orthorhombic NdGaO3 was studied in LAK, where its magnetic moment per atom equals 0.60 μB/atom.
monoclinic CrRuFe2P4 (space group Pm, No. 6) was studied in HSEsol, where its magnetic moment per atom equals 0.42 μB/atom.